Task: estimate the DFT (r2SCAN) result for a regular Si atom (as a self-trapping site) near the interface of SiO2 on Si3N4 (interface 1, depth 5.4 Å into a-Si3N4, 4 nitrogen neighbors) (remark: one site in one model; the glass itself may hold the carrier; the carrier is trapped on other atoms nearby; not converged with the cell's size; the same calculation in HSE06 missed its lab check).
Answer: transition level above valence band of amorphous Si3N4 (-1/-2) 3.43 eV